DFT results

| crystal | symmetry | functional | result |
|---|---|---|---|
| Gd$_2$(C$_2$O$_4$)(HPO$_3$)$_2$·4H$_2$O | No. 2 | r2SCAN | field gradient Vzz (Gd) 5.07 ×10²¹ V/m²; field gradient's asymmetry (Gd) 0.85; quadrupole coupling size (Gd) 156 MHz; highest NQR line (Gd) 86.8 MHz; field gradient Vzz (C) 3.86 ×10²¹ V/m²; field gradient's asymmetry (C) 0.30 |
| K3Sb(NO3)3F3 | Cmc21 | r2SCAN | field gradient Vzz (Sb) -36.8 ×10²¹ V/m²; field gradient's asymmetry (Sb) 0.03; quadrupole coupling size (Sb) 483 MHz; highest NQR line (Sb) 145 MHz |
| Sc$_2$Ag | No. 139 | r2SCAN | field gradient Vzz (Sc) 0.51 ×10²¹ V/m²; field gradient's asymmetry (Sc) 0.00; quadrupole coupling size (Sc) 2.74 MHz; highest NQR line (Sc) 0.587 MHz; field gradient Vzz (Ag) -4.85 ×10²¹ V/m²; field gradient's asymmetry (Ag) 0.00 |
| CmSiS$_3$ | No. 14 | r2SCAN | field gradient Vzz (Si) -3.43 ×10²¹ V/m²; field gradient's asymmetry (Si) 0.37 |